a Si vacancy near the interface of Si4O5N2 on Si(001), 1.0 Å into the Si from interface 1
functional: r²SCAN
remark: one site in one model; shallow levels aren't counted
most stable defect charge state with the Fermi energy at the top of the silicon valence band: 1 e
defect charge state with the Fermi level at the Si conduction band edge: 0.00 e

Si vacancy with added H near the interface of SiO2 on Si(001) (model 3), 3.4 Å from interface 1 on the Si side
functional: r²SCAN
remark: one site in one model; shallow levels aren't counted; includes a wider rearrangement of the stack; its rebonding leaves an atom further out short of a bond
most stable defect charge state with the Fermi energy at the top of the silicon valence band: 0.00 e